Calculated properties

Ti3RuAg4 (space group P4/mmm) by MACE-MPA-0 (machine-learned potential) => K0 123 GPa
tetragonal Cs₂FeGeTe₄ (space group I-42m, #121) by PBEsol => K0 18 GPa
Sn3S4Te2 (space group P-3m1) by rVV10 => K0 31 GPa
Tl2O6BrCl (space group R3m) by MACE-MPA-0 (machine-learned potential) (remark: doubtful: it relaxed to a cell whose proportions differ from the given one's by over 8%) => K0 18 GPa